{"compound": "2×2 Al-adatom reconstruction of clean AlN(0001)", "system": "reaction H2O(g) → OH* + H* (dissociative adsorption; OH goes to the Al rest atom and H to the Al adatom) at an adatom and the nearest rest atom (bare Al and bare Al), simulation cell of area 1.00 nm²", "method": "transition-state theory on r2SCAN+rVV10", "remark": "this method missed its lab check on barriers", "log10 surface reaction rate constant (s⁻¹, from the adsorbed state, 1100 °C)": 12.5}
{"compound": "gas-phase dissociative electron attachment e⁻ + GeMeI → GeMe + I⁻", "method": "PBE0-D3(BJ)//ωB97X-D3(BJ)", "remark": "not checked against measurements", "thermodynamic threshold energy at 0 K [eV]": -0.02}
{"compound": "HfI4 on bare CoSi2(111) terminated by a Si-Co-Si trilayer", "system": "molecular adsorption, coverage 0.91 nm⁻²", "method": "r2SCAN+rVV10", "remark": "at best metastable, as a reacted form is lower in r2SCAN+rVV10", "slab deformation energy [eV]": 0.48, "deformation energy of the adsorbate [eV]": 2.64, "ΔE_int of the deformed adsorbate and slab [eV]": -5.51, "nonlocal dispersion contribution to the adsorption energy [eV]": -0.89, "ΔZPE_ads [eV]": 0.01, "ω_max of the adsorbate (harmonic) [cm-1]": 213}
{"compound": "single Cl-for-O substitution in an amorphous oxide with cation composition In:Ga:Zn = 1:2:1", "method": "r2SCAN", "remark": "a learned potential made the glass; not checked against measurements; the sites that gave a value needn't be typical", "site-to-site spread (1σ) in the reaction energy of filling V_O from ½Cl2 (empty q = 0, filled q = +1, EF at the CBM) [eV]": 0.58, "site-to-site spread (1σ) in the reaction energy of filling V_O from ½Cl2 (empty q = +2, filled q = +1, EF at the CBM) [eV]": 0.55}
{"compound": "monoclinic (P21/c) HfO2 with N on 3.12% of the anion sites and compensating vacancies on 1.56% of the O sites", "system": "clamped to the polar phase's (111) plane at +2% biaxial strain, in its own lowest orientation, Hf32O61N2 cell", "method": "r2SCAN+rVV10", "average effective coordination number of Hf": 6.6, "average bond length of Hf [Å]": 2.122, "average effective coordination number of N": 3.8, "average bond length of N [Å]": 2.109, "average effective coordination number of O": 3.4, "average bond length of O [Å]": 2.120}
{"compound": "oxygen vacancy with incorporated sulfur near the interface of amorphous SiO2 on amorphous InGaZnO4, model 2", "system": "z = 1.3 Å into amorphous InGaZnO4, with z = 0 at interface 2", "method": "HSE06", "remark": "one site in one model; its depth differs with its charge; this method missed its lab check", "a_iso (33S, atom with the most spin, q = +3) [MHz]": 74.6}
{"compound": "non-crystalline Si3N4 with 4.3 surface NH2 and 4.3 surface NH per square nanometer", "system": "RuO4 adsorbed, supercell area of 1.16 nm²", "method": "optB88-vdW//r2SCAN+rVV10", "remark": "not checked against measurements; an electron probably moves on adsorption; its electronic state is in doubt; one patch of a glass that a learned potential made; the slab has a lower form", "energy of molecular adsorption, with negative values meaning bound [eV]": -0.89}
{"compound": "α-cristobalite SiO2 (101) with silanol number αOH = 4.9 nm⁻² (single silanols)", "system": "N atom (in C12H31AlN3; bonded to 2 C and Al; accepting an H bond from O) of reacted Al(NEt2)3 (turned into C12H31AlN3 (with H from the slab, on O)), surface coverage 0.61 nm⁻²", "method": "PBEsol ΔSCF on r2SCAN+rVV10 geometries", "remark": "not checked against measurements; other products may be lower", "core-level N 1s binding-energy shift (relative to N bonded to 2 C and Al in gaseous Al(NEt2)3) [eV]": 0.47}
{"compound": "CH3(a) → CH2(a) + H(a) on NiSi(111)-Ni/Si", "method": "RPBE//rev-vdW-DF2", "activation energy (Ea) relative to the adsorbed reactant state [eV]": 1.59}
{"compound": "aqueous-phase ring-opening Si–O cleavage by H3PO4 at the Si(OH)2-O linkage of Si(OH)2O(SiH2O)2 (a cluster model of strained SiO2)", "system": "plus 3 explicit H2O, etchant conc. 1 M, proceeding associatively", "method": "r2SCAN-D4/SMD//B3LYP-D4", "remark": "this method missed its lab check; the change with temperature is unreliable", "per-bond log10 TST rate (rate in s⁻¹) for 1 M etchant at T = 80 °C": 1.6, "per-bond log10 TST rate (rate in s⁻¹) for 1 M etchant at T = 160 °C": 1.6}
{"compound": "Ru(tmm)(CO)2 adsorbed on Ru/Si-terminated CsCl-type RuSi(110)", "system": "tmm: trimethylenemethane", "method": "rev-vdW-DF2", "d_min(Ru–Si), adsorbate Ru to surface Si [Å]": 2.30, "minimum Ru-Ru bond length between adsorbate and surface [Å]": 2.79, "d_min(C–Ru), adsorbate C to surface Ru [Å]": 2.07, "max. Ru-C bond length (adsorbate) [Å]": 2.23, "length of the longest C-C bond within the adsorbed species [Å]": 1.49, "carbon–oxygen bond length in the adsorbate [Å]": 1.18}
{"compound": "antiparallel HfSe2 bilayer undergoing an interlayer translation from the AbC AcB to the AbC BaC registry", "system": "layers pressed together at 1 GPa, registry given from bottom to top, anions as capital letters", "method": "HSE06-D3(BJ) on r2SCAN+rVV10 geometries", "remark": "not checked against measurements", "change in the electrostatic potential step (top vacuum minus bottom vacuum) [mV]": -122.7, "switchable P_2D (half the absolute change in vertical dipole per area) [pC/m]": 0.543}